Within PBEsol, YHf4Fe5 [P4/mmm] is found to have an optical reflectance for 589 nm light of 52.83 %, a refractive index at a wavelength of 589 nm of 3.979, a 589 nm extinction coefficient of 2.992, a refractive index at a wavelength of 193 nm of 1.515 and a 193 nm extinction coefficient of 3.050.
Ga3AlN2Sb2 [Pm] was studied in r²SCAN, where its optical reflectance for 589 nm light equals 49.70 %, its refractive index at a wavelength of 589 nm equals 2.194, its 589 nm extinction coefficient equals 2.691, its refractive index at a wavelength of 193 nm equals 1.381 and its 193 nm extinction coefficient equals 1.995.